Computed values

Crystal; Symmetry; Case; Method; Remark; Relative energy E_rel (reference: Pm ordering) [meV atom⁻¹]
ordered Ga0.5Al0.5N; P4/mmm, tetragonal; -; PBE+D3(BJ); doubtful: it includes the strain energy of another functional's geometry; 18.13
TaSbO5; P1; P1 order with 67% unlike pairs; PBE0; doubtful: it includes the strain energy of another functional's geometry; -12.31
Bi3SbTe6; C2/m, monoclinic; -; PBE+D3(BJ); -; -0.476
ordered InSe0.5S0.5; Pnma, orthorhombic; -; DFT-LDA; doubtful: it includes the strain energy of another functional's geometry; 0.530
CHf2N; Pmmm, orthorhombic; -; TPSS; doubtful: it includes the strain energy of another functional's geometry; -6.393
In3GaP3As; Imm2; Imm2 order with 42% unlike pairs; DFT (PBE); -; 0.306
GaAl3N4; Cm; Cm order with 46% unlike pairs; SCAN; doubtful: it includes the strain energy of another functional's geometry; -0.642
CaPbZrTiO6; Aem2; -; HSE06 hybrid DFT; doubtful: it includes the strain energy of another functional's geometry; 4.757
Al2BGaN4; Pmm2, orthorhombic; -; DFT (PBEsol); doubtful: it includes the strain energy of another functional's geometry; -3.138
ordered PbS0.375Se0.625; Pmm2, orthorhombic; -; DFT (PBEsol); -; -1.183
ordered GeS0.5Se0.5; Pmn2_1, orthorhombic; -; rVV10; -; 1.292
CN2NbZr2; Cm, monoclinic; Cm site ordering, fraction of unlike pairs = 67%; DFT (PBE); doubtful: it includes the strain energy of another functional's geometry; 0.129
C2HfTa; P2/m, monoclinic; P4/mmm ordered phase; rev-vdW-DF2; doubtful: it includes the strain energy of another functional's geometry; 15.52
ordered In0.5Al0.5Sb0.25P0.25As0.5; P1, triclinic; P1 site ordering, fraction of unlike pairs = 67%; r²SCAN+D3(BJ); doubtful: it includes the strain energy of another functional's geometry; -1.793
Ga3AlAs4; Cm; Cm order with 46% unlike pairs; PBE+D3(BJ); doubtful: it includes the strain energy of another functional's geometry; 0.269
ordered In0.5Al0.5As0.5Sb0.5; Pmm2, orthorhombic; -; DFT (PBEsol); -; -5.085
Bi2Sb2Se3STe2; Cm; -; PBE+D3(BJ); -; -1.711
NbO5Ta; P1, triclinic; P1 site ordering, fraction of unlike pairs = 67%; MACE-MPA-0 (machine-learned potential); -; -0.684